Simulation summary

compound; case; functional; remark; result
non-crystalline Ga-Zn oxide of metal composition Ga:Zn = 5:1; "O atom (bonded to 2 Ga and 1 Zn; 3.17 Å from the defect) at interstitial H (charge +1; as a hydroxyl; nearest metals Ga at 2.4 Å, Ga at 2.5 Å, Ga at 2.5 Å, Zn at 3.0 Å and Ga at 3.1 Å)"; r²SCAN; "such values missed their lab check; a learned potential made the glass; the sign means little, as η is near 1"; "¹⁷O quadrupolar coupling constant C_Q 4.57 MHz; asymmetry η_Q of the quadrupole coupling tensor 0.95"
non-crystalline In-Ga oxide of metal composition In:Ga = 3:1; "O atom (neighbours Ga at 1.85 Å (which has 4 O), In at 2.14 Å (5 O), In at 2.18 Å (5 O); 2.61 Å from the defect) at an O vacancy (charge 0; the missing O was bonded to 3 In and 1 Ga; nearest metals In at 1.5 Å, In at 2.4 Å, Ga at 2.5 Å, In at 2.6 Å and In at 2.8 Å)"; r²SCAN; "such values missed their lab check; a learned potential made the glass; it may ionize in a larger cell; includes a lasting rearrangement of the glass"; "¹⁷O quadrupolar coupling constant C_Q 4.96 MHz; asymmetry η_Q of the quadrupole coupling tensor 0.39"
amorphous Ga-Zn oxide (Ga:Zn = 1:2); "O atom (bonded to 4 Zn; 2.62 Å from the defect) at an O vacancy (charge +2; the missing O was bonded to 1 Ga and 3 Zn; nearest metals Ga at 2.1 Å, Zn at 2.3 Å, Zn at 2.4 Å, Zn at 2.5 Å and Zn at 3.2 Å)"; r²SCAN; "such values missed their lab check; a learned potential made the glass"; "¹⁷O quadrupolar coupling constant C_Q -1.68 MHz; asymmetry η_Q of the quadrupole coupling tensor 0.60"
amorphous In-Ga-Zn oxide (In:Ga:Zn = 5:1:3); "O atom (bonded to 1 In, 1 Ga and 2 Zn; 2.71 Å from the defect) at an O vacancy holding two H (charge 0; as two H on metals; the missing O was bonded to 2 In, 1 Ga and 1 Zn; nearest metals Zn at 2.1 Å, Ga at 2.1 Å, In at 2.2 Å, In at 2.3 Å and In at 3.4 Å)"; LAK on r²SCAN geometries; "such values missed their lab check; a learned potential made the glass"; ¹⁷O quadrupolar coupling constant C_Q -2.43 MHz
a-InGaZnO (In:Ga:Zn = 4:1:1); "O atom (bonded to 2 In and 1 Ga; 3.36 Å from the defect) at an O vacancy (charge 0; the missing O was bonded to 2 In, 1 Ga and 1 Zn; nearest metals Zn at 1.7 Å, Ga at 2.0 Å, In at 2.4 Å, In at 2.6 Å and Ga at 3.2 Å)"; LAK on r²SCAN geometries; "such values missed their lab check; a learned potential made the glass"; ¹⁷O quadrupolar coupling constant C_Q 5.61 MHz
a-InGaZnO (In:Ga:Zn = 2:3:1); "O atom (bonded to 1 In, 1 Ga and 1 Zn; 1.94 Å from the defect) at interstitial H (charge +1; as a hydroxyl; nearest metals Ga at 2.5 Å, In at 2.6 Å, In at 2.6 Å, In at 2.8 Å and Zn at 3.2 Å)"; r²SCAN; "such values missed their lab check; a learned potential made the glass; includes a lasting rearrangement of the glass"; "¹⁷O quadrupolar coupling constant C_Q -5.15 MHz; asymmetry η_Q of the quadrupole coupling tensor 0.36"
amorphous In-Ga oxide (In:Ga = 2:1); "O atom (bonded to 2 In and 1 Ga; 3.67 Å from the defect) at an O vacancy (charge +2; the missing O was bonded to 4 In; nearest metals In at 2.2 Å, In at 2.3 Å, In at 2.3 Å, In at 2.5 Å and In at 3.6 Å)"; HSE06 on r²SCAN geometries; "such values missed their lab check; a learned potential made the glass"; ¹⁷O quadrupolar coupling constant C_Q 3.65 MHz
In₂O₃ in the amorphous state; "O atom (bonded to 4 In; to 3 In without the defect; 3.97 Å from the defect) at interstitial H (charge -1; as a hydroxyl; nearest metals In at 2.4 Å, In at 2.5 Å, In at 2.7 Å, In at 2.9 Å and In at 2.9 Å)"; r²SCAN; "such values missed their lab check; a learned potential made the glass; it may ionize in a larger cell; metals trap two of the electrons, and in HSE06 such forms are almost never as stable as charge +1; includes a lasting rearrangement of the glass"; "¹⁷O quadrupolar coupling constant C_Q 3.22 MHz; asymmetry η_Q of the quadrupole coupling tensor 0.85"
amorphous Ga-Zn oxide (Ga:Zn = 2:1); "O atom (bonded to 2 Ga and 1 Zn; 3.88 Å from the defect) at interstitial H (charge +1; as a hydroxyl; nearest metals Ga at 2.3 Å, Zn at 2.5 Å, Zn at 2.5 Å, Ga at 2.9 Å and Ga at 3.1 Å)"; HSE06 on r²SCAN geometries; "such values missed their lab check; a learned potential made the glass"; ¹⁷O quadrupolar coupling constant C_Q 5.19 MHz
non-crystalline Ga-Zn oxide of metal composition Ga:Zn = 1:1; "O atom (bonded to 1 Ga and 2 Zn; 3.45 Å from the defect) at interstitial H (charge -1; as H on metal; nearest metals Zn at 1.6 Å, Zn at 1.8 Å, Ga at 2.9 Å, Zn at 3.2 Å and Zn at 3.3 Å)"; HSE06 on r²SCAN geometries; "such values missed their lab check; a learned potential made the glass; usually not the lowest form at this charge"; ¹⁷O quadrupolar coupling constant C_Q 4.38 MHz
a-InGaZnO (In:Ga:Zn = 1:1:2); "O atom (bonded to 1 Ga and 3 Zn; 3.17 Å from the defect) at an O vacancy (charge +2; the missing O was bonded to 1 Ga and 3 Zn; nearest metals Zn at 2.1 Å, Zn at 2.3 Å, Ga at 2.9 Å, Zn at 2.9 Å and Zn at 3.4 Å)"; r²SCAN; "such values missed their lab check; a learned potential made the glass"; "¹⁷O quadrupolar coupling constant C_Q 3.79 MHz; asymmetry η_Q of the quadrupole coupling tensor 0.82"
a-InGaZnO (In:Ga:Zn = 10:1:1); "O atom (bonded to 4 In; 3.49 Å from the defect) at interstitial H (charge -1; as H on metal; nearest metals In at 1.8 Å, Ga at 2.3 Å, In at 2.9 Å, In at 2.9 Å and In at 3.7 Å)"; r²SCAN; "such values missed their lab check; a learned potential made the glass; usually not the lowest form at this charge"; "¹⁷O quadrupolar coupling constant C_Q 2.81 MHz; asymmetry η_Q of the quadrupole coupling tensor 0.29"
a-InGaZnO (In:Ga:Zn = 1:3:6); "O atom (bonded to 4 Zn; 3.86 Å from the defect) at an O vacancy holding one H (charge -1; as H on metal; the missing O was bonded to 1 Ga and 3 Zn; nearest metals Zn at 1.5 Å, Ga at 1.7 Å, Zn at 2.0 Å, Zn at 2.3 Å and Ga at 3.4 Å)"; r²SCAN; "such values missed their lab check; a learned potential made the glass; metals trap two of the electrons, and in HSE06 such forms are almost never as stable as charge +1"; "¹⁷O quadrupolar coupling constant C_Q 4.30 MHz; asymmetry η_Q of the quadrupole coupling tensor 0.10"
amorphous In-Ga oxide (In:Ga = 1:5); O atom (bonded to 1 In and 2 Ga at 1.86 to 2.08 Å), defect-free, quenched sample 4; r²SCAN with semicore states; "such values missed their lab check; a learned potential made the glass"; ¹⁷O quadrupolar coupling constant C_Q 5.21 MHz
a-InGaZnO (In:Ga:Zn = 3:1:1); "O atom (bonded to 1 In and 2 Zn; 3.64 Å from the defect) at interstitial H (charge -1; as a hydroxyl; nearest metals Zn at 2.4 Å, In at 2.6 Å, Ga at 2.6 Å, In at 2.7 Å and In at 2.9 Å)"; HSE06 on r²SCAN geometries; "such values missed their lab check; a learned potential made the glass; metals trap two of the electrons, and in HSE06 such forms are almost never as stable as charge +1; includes a lasting rearrangement of the glass"; ¹⁷O quadrupolar coupling constant C_Q 4.17 MHz
non-crystalline In-Zn oxide of metal composition In:Zn = 1:5; "O atom (bonded to 1 In and 3 Zn; 2.91 Å from the defect) at an O vacancy (charge +2; the missing O was bonded to 1 In and 3 Zn; nearest metals Zn at 2.0 Å, Zn at 2.2 Å, Zn at 2.5 Å, In at 2.6 Å and In at 3.3 Å)"; r²SCAN; "such values missed their lab check; a learned potential made the glass"; "¹⁷O quadrupolar coupling constant C_Q 2.48 MHz; asymmetry η_Q of the quadrupole coupling tensor 0.82"
non-crystalline In-Ga oxide of metal composition In:Ga = 1:2; "O atom (bonded to 2 In and 1 Ga; to 1 In and 2 Ga without the defect; 2.45 Å from the defect) at interstitial H (charge -1; as a hydroxyl; nearest metals Ga at 2.3 Å, Ga at 2.4 Å, Ga at 2.6 Å, Ga at 3.0 Å and In at 3.3 Å)"; r²SCAN; "such values missed their lab check; a learned potential made the glass; metals trap two of the electrons, and in HSE06 such forms are almost never as stable as charge +1"; "¹⁷O quadrupolar coupling constant C_Q -4.99 MHz; asymmetry η_Q of the quadrupole coupling tensor 0.84"
non-crystalline Ga-Zn oxide of metal composition Ga:Zn = 1:5; "O atom (bonded to 4 Zn; 2.66 Å from the defect) at interstitial H (charge -1; as H on metal; nearest metals Zn at 1.6 Å, Zn at 1.7 Å, Zn at 2.4 Å, Zn at 2.4 Å and Zn at 3.0 Å)"; LAK on r²SCAN geometries; "such values missed their lab check; a learned potential made the glass; usually not the lowest form at this charge"; ¹⁷O quadrupolar coupling constant C_Q -3.10 MHz
Ga₂O₃ in the amorphous state; O atom (bonded to 3 Ga at 1.80 to 1.92 Å), pristine, quenched model 5; LAK on r²SCAN geometries; "such values missed their lab check; a learned potential made the glass"; ¹⁷O quadrupolar coupling constant C_Q 4.49 MHz
non-crystalline In-Ga oxide of metal composition In:Ga = 1:1; "O atom (bonded to 1 In and 2 Ga; 3.01 Å from the defect) at an O vacancy (charge 0; the missing O was bonded to 3 Ga; nearest metals Ga at 1.5 Å, Ga at 1.6 Å, Ga at 2.4 Å, In at 3.4 Å and Ga at 3.4 Å)"; LAK on r²SCAN geometries; "such values missed their lab check; a learned potential made the glass"; ¹⁷O quadrupolar coupling constant C_Q 5.13 MHz
non-crystalline In-Zn oxide of metal composition In:Zn = 5:1; O atom (bonded to 3 In at 2.08 to 2.14 Å), pristine, quenched model 5; r²SCAN with semicore states; "such values missed their lab check; a learned potential made the glass; the sign means little, as η is near 1"; ¹⁷O quadrupolar coupling constant C_Q 4.27 MHz
non-crystalline In-Zn oxide of metal composition In:Zn = 2:1; O atom (bonded to 4 Zn at 1.89 to 2.03 Å), pristine, quenched model 6; r²SCAN with semicore states; "such values missed their lab check; a learned potential made the glass"; ¹⁷O quadrupolar coupling constant C_Q 3.23 MHz
amorphous In-Ga-Zn oxide (In:Ga:Zn = 1:3:2); "O atom (bonded to 2 Ga and 1 Zn; 3.84 Å from the defect) at an O vacancy (charge +2; the missing O was bonded to 2 Ga and 1 Zn; nearest metals Ga at 1.9 Å, Zn at 2.6 Å, Ga at 2.6 Å, Ga at 3.3 Å and Zn at 3.4 Å)"; HSE06 on r²SCAN geometries; "such values missed their lab check; a learned potential made the glass; the sign means little, as η is near 1"; ¹⁷O quadrupolar coupling constant C_Q -4.08 MHz
a-InGaZnO (In:Ga:Zn = 1:2:1); "O atom (of a hydroxyl; neighbours Ga at 1.93 Å (which has 5 O), Ga at 1.93 Å (4 O); H at 0.970 Å; 0.97 Å from the defect) at interstitial H (charge +1; as a hydroxyl; nearest metals Ga at 2.5 Å, Ga at 2.5 Å, Zn at 2.9 Å, In at 3.0 Å and In at 4.0 Å)"; LAK on r²SCAN geometries; "such values missed their lab check; a learned potential made the glass; includes a lasting rearrangement of the glass"; "¹⁷O quadrupolar coupling constant C_Q 7.28 MHz; asymmetry η_Q of the quadrupole coupling tensor 0.88"
a-InGaZnO (In:Ga:Zn = 3:2:1); "O atom (bonded to 2 In and 1 Ga; 3.08 Å from the defect) at an O vacancy (charge +2; the missing O was bonded to 3 In and 1 Ga; nearest metals In at 2.3 Å, In at 2.4 Å, Ga at 2.4 Å, In at 2.5 Å and Ga at 3.7 Å)"; r²SCAN; "such values missed their lab check; a learned potential made the glass"; "¹⁷O quadrupolar coupling constant C_Q 5.26 MHz; asymmetry η_Q of the quadrupole coupling tensor 0.01"
amorphous In-Ga-Zn oxide (In:Ga:Zn = 1:4:1); O atom (bonded to 3 Ga at 1.83 to 1.93 Å), defect-free, quenched sample 7; r²SCAN with semicore states; "such values missed their lab check; a learned potential made the glass"; ¹⁷O quadrupolar coupling constant C_Q 6.12 MHz
non-crystalline In-Zn oxide of metal composition In:Zn = 1:2; O atom (bonded to 2 In and 2 Zn at 1.97 to 2.28 Å), pristine, quenched model 5; r²SCAN with semicore states; "such values missed their lab check; a learned potential made the glass"; ¹⁷O quadrupolar coupling constant C_Q -3.22 MHz
a-InGaZnO (In:Ga:Zn = 2:1:2); "O atom (bonded to 1 In, 1 Ga and 1 Zn; 3.60 Å from the defect) at an O vacancy with one H 3.2 Å away (charge -1; as H on metal; the missing O was bonded to 1 In, 1 Ga and 2 Zn; the metals nearest to the vacant site are Ga at 1.5 Å, In at 1.9 Å, Zn at 2.2 Å, In at 3.0 Å and In at 3.6 Å)"; r²SCAN; "such values missed their lab check; a learned potential made the glass; metals trap two of the electrons, and in HSE06 such forms are almost never as stable as charge +1"; "¹⁷O quadrupolar coupling constant C_Q 4.78 MHz; asymmetry η_Q of the quadrupole coupling tensor 0.85"
non-crystalline In-Zn oxide of metal composition In:Zn = 1:1; "O atom (bonded to 3 In and 1 Zn; 2.92 Å from the defect) at an O vacancy with one H 4.6 Å away (charge -1; as H on metal; the missing O was bonded to 3 In and 1 Zn; the metals nearest to the vacant site are In at 1.7 Å, In at 2.3 Å, In at 2.5 Å, In at 2.5 Å and Zn at 3.5 Å)"; LAK on r²SCAN geometries; "such values missed their lab check; a learned potential made the glass; it may ionize in a larger cell; metals trap two of the electrons, and in HSE06 such forms are almost never as stable as charge +1; the sign means little, as η is near 1"; ¹⁷O quadrupolar coupling constant C_Q -2.57 MHz
a-InGaZnO (In:Ga:Zn = 5:1:6); "O atom (bonded to 4 Zn; 3.37 Å from the defect) at interstitial H (charge -1; as H on metal; nearest metals Zn at 1.6 Å, Zn at 1.7 Å, In at 3.1 Å, In at 3.4 Å and Zn at 3.4 Å)"; r²SCAN; "such values missed their lab check; a learned potential made the glass; usually not the lowest form at this charge; includes a lasting rearrangement of the glass"; "¹⁷O quadrupolar coupling constant C_Q 2.86 MHz; asymmetry η_Q of the quadrupole coupling tensor 0.41"
a-InGaZnO (In:Ga:Zn = 4:2:3); "O atom (bonded to 3 In and 1 Zn; 3.45 Å from the defect) at an O vacancy (charge 0; the missing O was bonded to 2 In and 1 Zn; nearest metals In at 1.8 Å, Zn at 2.0 Å, In at 2.1 Å, In at 3.5 Å and Ga at 3.5 Å)"; r²SCAN; "such values missed their lab check; a learned potential made the glass"; "¹⁷O quadrupolar coupling constant C_Q 1.74 MHz; asymmetry η_Q of the quadrupole coupling tensor 0.68"
amorphous In-Ga-Zn oxide (In:Ga:Zn = 2:1:3); "O atom (bonded to 1 Ga and 2 Zn; 2.93 Å from the defect) at an O vacancy with one H 2.2 Å away (charge -1; as H on metal; the missing O was bonded to 1 Ga and 2 Zn; the metals nearest to the vacant site are In at 1.6 Å, In at 1.8 Å, Ga at 2.5 Å, Zn at 2.6 Å and Zn at 3.2 Å)"; r²SCAN; "such values missed their lab check; a learned potential made the glass; the structure isn't a minimum in HSE06; metals trap two of the electrons, and in HSE06 such forms are almost never as stable as charge +1; includes a lasting rearrangement of the glass"; "¹⁷O quadrupolar coupling constant C_Q 4.01 MHz; asymmetry η_Q of the quadrupole coupling tensor 0.47"